DFT results

| Formula | System | experiment | Theory | Frequency of the lowest Γ-point optical mode (negative values denote imaginary frequencies) [cm⁻¹] | Orientationally averaged electronic relative permittivity ε_r,∞ |
|---|---|---|---|---|---|
| Al1 N1 | (10-10) in-plane biaxial strain of -2.4%, no out-of-plane cell relaxation | unstrained Al1 N1 (P63mc): electronic permittivity 4.6 | DFT (PBEsol) | 233.4 | 4.489 |